r²SCAN+rVV10 predicts that the yttrium protactinium selenide YPaSe4 (C2/m) has a phonon cutoff frequency of 238 cm-1, a highest long-wavelength LO phonon frequency ωLO of 238 cm-1, a mean phonon frequency of 134 cm-1, a Debye temperature θD from the average phonon frequency of 257 K, a widest gap in the phonon density of states of 0 cm-1 and a phonon zero-point energy EZP of 24.9 meV atom⁻¹.

r2SCAN meta-GGA predicts that Be2SnSiAs4 (I-4) (evaluated at temperature T = 300 K) has a lattice thermal conductivity of 35 W/m-K, an isotope-pure lattice thermal conductivity (LTC) of 37 W/m-K, a polycrystalline lattice thermal conductivity (100 nm grain size) of 11 W/m-K, a lattice thermal diffusivity of 20 mm²/s, an isochoric volumetric heat capacity of 1.71 MJ/(m³ K) and an anharmonic linewidth/frequency (heat-capacity-weighted, %) of 0.34.

r2SCAN meta-GGA predicts that CuGeF6 (P-1) has a formation energy per atom of -2.34 eV per atom.

r²SCAN and r²SCAN+rVV10 predicts that SnP2Se3S3 (R3) has a wavenumber of the highest-lying longitudinal polar phonon of 558 cm-1.

r2SCAN meta-GGA gives CaGa2Sb2O7 (R32) a largest electro-optic tensor element rij of 3.37 pm/V, a largest product of the cubed refractive index and the Pockels coefficient of 24.6 pm/V and a largest electro-optic n³r normalised to the permittivity along the field of 1.39 pm/V.

r2SCAN meta-GGA gives Ba2RuOF6 (Cc) a total-energy difference E(nonpolar reference) − E(polar) of 190 meV atom⁻¹.

r²SCAN + SOC gives Ga3AsTe2Se (Cm) (remark: The undoped crystal's own electrons and holes change the coefficient by 10 μV/K or more up to 10¹⁸ per cm³ at 900 K, and the second set's often at heavier doping and lower temperature too. Those values hang on the gap, and on giving electrons and holes the same relaxation time. r2SCAN usually makes a gap too narrow. HSE06 gives these bands a gap of 1.31 eV) an intrinsic Seebeck coefficient at 600 K with DOS scattering of -685 μV K⁻¹ and an intrinsic Seebeck coefficient at 900 K with DOS scattering of -459 μV K⁻¹.

r2SCAN meta-GGA predicts that Cu2MgSiS4 (Pmn21) (at 300 K) has a cubic anharmonic force as a percentage of the harmonic force at classical thermal displacements of 20, a percentage share of four-phonon interactions in the scattering of heat-conducting phonons of 13 and a wave-like tunneling share of κL in percent of 4.